Experimentally, Al2SiO5 (P-1) has a bulk modulus of 190 GPa (kyanite, with K' = 4). rigid-ion Morse (force field) predicts that kyanite (Al2SiO5) has a bulk modulus B of 206 GPa. PBE+D3(BJ) gives CaCdI4 (No. 10) a bulk modulus B of 15 GPa. PET-OMat-S (machine-learned potential) predicts that Hf4Sn2CN (No. 164) has a bulk modulus B of 144 GPa. PBEsol gives Cs2InCuO2 (C2/m) (on the lattice of Cs2AgCuO2) a bulk modulus B of 19 GPa. PBE predicts that YScInN3 (No. 156) has a bulk modulus B of 170 GPa. PET-OMat-S (machine-learned potential) gives Rb2WO4 (No. 227) a bulk modulus B of 33 GPa. In experiments on ZrO2 (phase not stated), the bulk modulus is 212 GPa. PBEsol predicts that ferroelectric orthorhombic ZrO2 has a bulk modulus B of 208 GPa. Experiment gives HfGeO4 (I41/a) a bulk modulus of 242 GPa. MACE-MPA-0 (machine-learned potential) gives HfGeO4 (No. 119) a bulk modulus B of 168 GPa.